DFT results

When P substituting for B in La3Pt9ZnB2 (space group P-3m1) (1 in 4) is calculated with HSE06, the density of electronic states g(E) within roughly 0.4 eV on either side of the Fermi level is 0.214 states/eV per atom.